Q: What does DFT-r2SCAN give for the (10-1) face of As2Nb5Se2 (C2/m)?
A: The adsorption energy of the undissociated CO molecule with the r²SCAN meta-GGA is -1.33 eV.

Q: What does DFT-r2SCAN give for the (110) face of AlB2Ir5Mg2 (P4/mbm)?
A: The adsorption energy of the undissociated CO molecule with the r²SCAN meta-GGA is -2.32 eV.